ScSbS3 [P2_1/m] by HSE06 with spin-orbit coupling -> HSE06 direct–fundamental gap difference including SOC 0.38 eV, SOC-induced band gap narrowing (HSE06) 0.02 eV
AgGa3P2Te2 [P-4m2] by r²SCAN+rVV10 -> ΔEf -0.3 eV/atom
iridarsenite (iridium diarsenide) by HSE06 -> calculated bandgap energy 1.4 eV; vs observed: optical gap 1.0 eV (300 K, direct, approximate)
Ca2ZnWO6 [P2_1/c] by r²SCAN+U -> ΔEf -2.7 eV/atom
(111) TaMoB3 surface [Cmcm] by r2SCAN -> surface energy σ 2.4 J/m2
CrGeO4 [I4_1md] by r2SCAN -> atomic volume 9 Å³/atom
ordered TlSe0.5S0.5 [Fmmm] by r2SCAN -> ΔEf -0.3 eV/atom
Ti2Rh6B [Fm-3m] by r2SCAN -> modulus of rigidity (G) 121 GPa, Young's modulus 313 GPa
Sm2GaGe [P21/m], (10-1) surface by RPBE (remark: on (10−1), next to Sm) -> RPBE energy of CO2 fragments coadsorbed on neighboring sites -1.67 eV
MgAg7Zn4 [P-1], (-121) surface by RPBE (remark: on (−121), next to Ag and Mg) -> RPBE energy barrier for O2 dissociation from the molecularly adsorbed state 0.33 eV, DFT-RPBE transition state energy for dissociative chemisorption of O2 -0.869 eV
SbAsSe3 [Pnma], titanium replacing arsenic by the study of a defect in HSE06 (with r²SCAN+rVV10's lattice and size correction) -> EC − ED (HSE06) 0.40 eV, HSE06 trap depth of the deepest defect level, relative to the nearest band edge 0.40 eV
tantalum diselenide [P-6m2] by r²SCAN+rVV10 -> crystallographic density Dx 8.42 g/cm3, E_compound − E_competing phases -68 meV per atom, DOS at the Fermi level 0.45 per eV per atom; vs observed: density 8.665 g/cm³ (4Ha)
(03-32) scandium tellurate surface [P321] by r²SCAN+rVV10 (remark: about 0.4 eV more on a face of like energy) -> electron affinity χ from a semilocal functional 3.72 eV, semilocal ionization energy 7.59 eV
SrCaSn [Pnma] by r²SCAN+rVV10 -> calculated bandgap energy 0.6 eV
MgCd2Te3 [Cc], hydrogen at an interstitial site by r²SCAN+rVV10, against HSE06's band edges -> ionization energy of the deepest defect level, measured from the nearer band edge 0.99 eV, donor CTL below the CB minimum 0.99 eV, acceptor transition level relative to the valence band maximum 1.16 eV, H⁺ interstitial formation energy at the valence band edge 0.89 eV
Th5Tc3 [P63/mcm], (10-12) surface by PBEsol -> work function φ 3.3 eV
Cu3GeO4 [Pmn2_1] by r2SCAN -> crystallographic density Dx 5.90 g/cm3, E_compound − E_competing phases 117 meV per atom, E_coh per atom 4.32 eV/atom, DOS at the Fermi level 0.44 per eV per atom
Mn3Fe2Ge3 [P63/mcm] by r2SCAN -> ΔEf -0.1 eV/atom
SrRh6Si3As [P-6m2] by r2SCAN -> modulus of rigidity (G) 86 GPa, Young's modulus 225 GPa
TiRh3Zn2 [Cmmm], neutral zinc monovacancy, Zn-rich by r2SCAN -> formation enthalpy 2.6 eV
Al7CrW12O48 [P1] by r2SCAN (remark: the magnetic order is undecided) -> magnetization M 0.0 Bohr magnetons per atom
Mg7CoMo16O32 [I-42m] by r²SCAN+U -> largest atomic magnetic moment 2.50 μB, magnetic polarization J 0.05 T, FM stabilisation energy against the most favourable competing order -211 meV per magnetic atom
EuBe2N2 [I4/mcm] by r²SCAN+rVV10 -> modulus of rigidity (G) 79 GPa, Young's modulus 196 GPa
CuMgInTe3 [C222] by r²SCAN+rVV10 -> modulus of rigidity (G) 18 GPa, Young's modulus 47 GPa
Cs3In2I7 [C2/m] by r²SCANh -> magnetization M 0.0 Bohr magnetons per atom
BaLaCuSe3 [Pnma] by HSE06 -> calculated smallest direct gap 1.97 eV, calculated electronic band gap Eg with SOC included 1.88 eV
CuSe3Br [Pmna] by r²SCAN+rVV10 -> bulk modulus K 25 GPa
(0001) SrCu2Ga surface [R-3m] by PBEsol -> work function φ 2.4 eV
PtSn7W8O32 [C2] by r2SCAN -> modulus of rigidity (G) 42 GPa, Young's modulus 108 GPa
Zr4Co2Cd2In3 [P2/m] by r2SCAN -> ΔEf -0.3 eV/atom
(10-11) Sc4SiN3 surface [P6_3/mmc] by r2SCAN -> surface energy σ 1.7 J/m2
(102) YMoC2 surface [Pnma] by PBEsol -> work function φ 3.4 eV